Simulation summary

compound & space group & theory & remark & result \\
\hline
Y$_{3}$SbO$_{7}$ & Cmcm, #63 & G0W0 with spin-orbit coupling & - & computed VBM–CBM gap 5.51 eV \\
BaMgO$_{2}$ & P3$_{1}$21, #152 & HSEsol & - & computed minimum direct energy gap 4.86 eV; calculated density 4.88 g/cm3; decomposition energy (negative if stable) 59 meV atom⁻¹ \\
CsK$_{2}$SnTe$_{3}$ & P2$_{1}$/c, #14 & r²SCAN+rVV10 & - & net magnetization 0.00 μ_B/atom \\
GaNb$_{3}$O$_{9}$ & Pmc2$_{1}$, #26 & r²SCAN & without LO-TO splitting & top zone-centre optical mode 991 cm^-1 \\
MgNiGe$_{2}$O$_{6}$(0001) slab & R3, #146 & r²SCAN & - & surface energy per unit area 1.08 J m-2 \\
ZnAlSbTe & Pmn2$_{1}$, #31 & HSE06, of the electrons alone, at long wavelengths & - & birefringence δ 0.010; index of refraction (n) 2.943 \\
HfAs2 & Pnma & r²SCAN+rVV10 & - & largest principal plasma frequency 1.88 eV \\
SnSb$_{3}$ & R$\bar{3}$m, #166 & r²SCAN+rVV10 & - & net magnetization 0.00 μ_B/atom \\